Computed values

Compound & Symmetry & Method & Remark & Energy of formation [eV per atom] \\
\hline
AlGa3Sb4 & P-43m & MS2 & doubtful: it includes the strain energy of another functional's geometry & -0.15 \\
SnGe & F-43m & PBE & - & 0.02 \\
Al4TeSSe2 & P3m1 & MACE-MPA-0+D3(BJ) (machine-learned potential) & - & -0.59 \\
Sn3GeSe4 & R3m & PBEsol & - & -0.38 \\
SnPb3Se2Te2 & I4/mmm & vdW-DF2 & doubtful: it includes the strain energy of another functional's geometry & -0.32 \\
In4Ga4S3Se5 & Pm & PBEsol+D3(BJ) & doubtful: it includes the strain energy of another functional's geometry & -0.52 \\
Ni2Cu2Al3In & I4mm & PBE & - & -0.30 \\
BeCd5 & R32 & PBEsol & - & 0.23 \\